crystal & symmetry & experimental value & theory & remark & enthalpy of formation [eV per atom] \\
\hline
InCu & No. 194 & - & rev-vdW-DF2 & - & 0.0 \\
Zr$_{3}$RuPd$_{2}$Al$_{3}$ & No. 189 & - & DFT (PBEsol) & - & -0.7 \\
WRhPt & No. 44 & - & AM05 & - & -0.3 \\
ZnGa2SSe3 & P1 & - & DFT (PBEsol) & - & -0.7 \\
BaNi$_{2}$Sn$_{2}$O$_{7}$ & No. 139 & - & optPBE-vdW & not the ground state & -1.7 \\
ScInSe$_{2}$ & No. 194 & - & MACE-MPA-0 (machine-learned potential) & - & -1.2 \\
VNb2CN2 & I4/mmm & - & PET-MAD-S 1.6 (machine-learned potential) & - & -1.0 \\
ScInN2 & P3m1 & - & MS-B86bl & - & -0.7 \\
YScCS & No. 187 & - & r2SCAN meta-GGA & - & -1.6 \\
CsRbLi$_{4}$P$_{2}$ & No. 25 & - & r2SCAN meta-GGA & - & -0.7 \\
HfRuRhGa & No. 216 & - & TPSS & - & -0.9 \\
Li$_{3}$MgZn$_{6}$Al$_{2}$ & No. 160 & - & r2SCAN meta-GGA & - & -0.2 \\
YLuB$_{2}$ & No. 2 & - & PET-OMAD-S (machine-learned potential) & - & -0.4 \\
Lu2GaAl2N5 & I-4m2 & - & DFT (PBEsol) & - & -1.2 \\
CdHg$_{4}$Te$_{5}$ & No. 160 & - & DFT-LDA & doubtful: it includes the strain energy of another functional's geometry & -0.1 \\
RbCdSbBr5Cl & P1 & - & r2SCAN meta-GGA & - & -1.3 \\
CaPdF$_{6}$ & No. 225 & - & r²SCAN+SOC & - & -2.5 \\
ZnPtAl$_{5}$ & No. 123 & - & MACE-MPA-0 (machine-learned potential) & - & -0.3 \\
Ti$_{2}$TaIr & No. 131 & - & DFT (PBEsol) & - & -0.6 \\
LaZn5P & P4/mmm & - & BEEF-vdW & - & 0.0 \\
BaCuSnGe$_{2}$ & No. 107 & - & LAK & doubtful: it includes the strain energy of another functional's geometry & -0.2 \\
SrNb2Au2 & I4/mmm & - & HSE06 hybrid DFT & - & 0.0 \\
BaSiF6 & Fm-3m & BaSiF6 (R-3m): formation enthalpy = -2952 kJ/mol & N12 & - & -3.6 \\
CsAgCaTe$_{2}$ & No. 119 & - & mBEEF & - & -1.2 \\
Hf$_{2}$Zr$_{2}$S$_{3}$Se$_{5}$ & No. 156 & - & r²SCAN+D3(BJ) & - & -1.7 \\
HgBiSbF8 & Cm & - & DFT (PBEsol) & - & -2.1 \\
RhNiSi$_{4}$ & No. 166 & - & HSE06 hybrid DFT & - & -0.5 \\
Ce$_{3}$Ni$_{2}$O$_{6}$ & No. 139 & - & TM & doubtful: it includes the strain energy of another functional's geometry & -2.6 \\
Sn$_{4}$S$_{3}$Se$_{3}$Te$_{2}$ & No. 156 & - & HSE06 hybrid DFT & doubtful: it includes the strain energy of another functional's geometry & -0.2 \\
CuTiP$_{2}$ & No. 129 & - & DFT (PBEsol) & - & -0.7 \\
Fe$_{2}$NiRu$_{5}$ & No. 139 & - & MS0 & doubtful: it includes the strain energy of another functional's geometry & 0.3 \\
MgZn$_{3}$Hg$_{2}$S$_{5}$Se & No. 8 & - & r2SCAN meta-GGA & - & -0.8 \\